Computed values

Task: estimate the PBEsol result for Cu3Sn (P63/mmc) (-2% biaxial strain in the (0001) plane).
Answer: softest optical mode frequency at q = 0 (negative if unstable) 92.68 cm^-1

Q: What does PBEsol give for Cu2STe (R3m)?
A: The softest optical mode frequency at q = 0 (negative if unstable) is 48.43 cm^-1.

Q: What does PBEsol give for ordered Mg0.5Zn0.5Se0.5S0.5 (P1, triclinic) (+2.4% biaxial strain in the (001) plane)?
A: The softest optical mode frequency at q = 0 (negative if unstable) is 59.13 cm^-1, the one-third of the trace of the high-frequency dielectric tensor is 5.924 and the orientationally averaged refractive index in the long-wavelength limit is 2.434.

Q: What does PBEsol give for Cs2Al2As2S (C2/m) (at 6 GPa)?
A: The softest optical mode frequency at q = 0 (negative if unstable) is 57.69 cm^-1.

Task: estimate the PET-OMAD-S (machine-learned potential) result for ordered SnS0.25Se0.75 (R-3m, rhombohedral).
Answer: softest optical mode frequency at q = 0 (negative if unstable) 26.63 cm^-1

Q: What does AM05 give for Hf2RuCu (Fm-3m, cubic)?
A: The softest optical mode frequency at q = 0 (negative if unstable) is 122.3 cm^-1.

Task: estimate the PBEsol result for GaAl3N2P2 (P3m1).
Answer: softest optical mode frequency at q = 0 (negative if unstable) 73.35 cm^-1

Q: What does PET-OMat-S (machine-learned potential) give for NbSi4GeC4 (Cm, monoclinic)?
A: The softest optical mode frequency at q = 0 (negative if unstable) is 100.7 cm^-1.

Task: estimate the PBEsol result for BaIrBr6 (R-3m).
Answer: softest optical mode frequency at q = 0 (negative if unstable) -32.96 cm^-1

Task: estimate the WC result for Au2HgSiS2Se2 (Fmm2, orthorhombic).
Answer: softest optical mode frequency at q = 0 (negative if unstable) -29.77 cm^-1

Task: estimate the PBEsol result for PbHgSSe (P3m1, trigonal).
Answer: softest optical mode frequency at q = 0 (negative if unstable) 34.75 cm^-1

Q: What does r2SCAN give for MgPb7SSe7 (P3m1) (remark: doubtful: the cells may differ in a second way, such as a distortion that only some of them made, so their differences needn't come from the stated change)?
A: The softest optical mode frequency at q = 0 (negative if unstable) is 16.90 cm^-1.

Q: What does PET-MAD-S 1.6+D3(BJ) (machine-learned potential) give for La2SSe2 (Immm, orthorhombic)?
A: The softest optical mode frequency at q = 0 (negative if unstable) is 74.91 cm^-1, the κ_l,avg (300 K) is 4.879 W m⁻¹ K⁻¹ and the average lattice thermal conductivity of the isotopically pure crystal at 300 K is 4.941 W m⁻¹ K⁻¹.

Task: estimate the MACE-MPA-0 (machine-learned potential) result for Pd4Ni (I4/mmm, tetragonal) (+1% uniaxial strain along [110]).
Answer: softest optical mode frequency at q = 0 (negative if unstable) 85.33 cm^-1

Task: estimate the PBEsol result for Y2CrN (R-3m, rhombohedral) (+1.5% biaxial strain in the (0001) plane).
Answer: softest optical mode frequency at q = 0 (negative if unstable) 105.8 cm^-1

Q: What does PBEsol give for LaRhGa (C2/m, monoclinic)?
A: The softest optical mode frequency at q = 0 (negative if unstable) is 52.53 cm^-1.

Q: What does PBEsol give for MgB2C2 (Pnnm, orthorhombic) (at 20 GPa)?
A: The softest optical mode frequency at q = 0 (negative if unstable) is 186.1 cm^-1, the κ_l,avg (300 K) is 68.70 W m⁻¹ K⁻¹ and the average lattice thermal conductivity of the isotopically pure crystal at 300 K is 78.31 W m⁻¹ K⁻¹.

Q: What does PBEsol give for WPtNi2 (I-4m2)?
A: The softest optical mode frequency at q = 0 (negative if unstable) is 144.5 cm^-1.

Q: What does r2SCAN give for EuCuCoP2 (I-4m2, tetragonal)?
A: The softest optical mode frequency at q = 0 (negative if unstable) is 119.7 cm^-1.

Q: What does MACE-MPA-0 (machine-learned potential) give for LaScNi2Al2 (P-3m1)?
A: The softest optical mode frequency at q = 0 (negative if unstable) is 66.29 cm^-1.

Q: What does rev-vdW-DF2 give for SrZrPd2 (P4/mmm, tetragonal) (-1.5% biaxial strain in the (001) plane)?
A: The softest optical mode frequency at q = 0 (negative if unstable) is 69.76 cm^-1.

Task: estimate the LDA result for BaCa2MgO (P4/mmm, tetragonal).
Answer: softest optical mode frequency at q = 0 (negative if unstable) 91.23 cm^-1

Task: estimate the r2SCAN result for Cd3MnSe4 (R3m) (remark: not the ground state).
Answer: softest optical mode frequency at q = 0 (negative if unstable) 27.80 cm^-1

Task: estimate the HSE06 result for TlNaCdO2 (C2/m, monoclinic).
Answer: softest optical mode frequency at q = 0 (negative if unstable) 27.80 cm^-1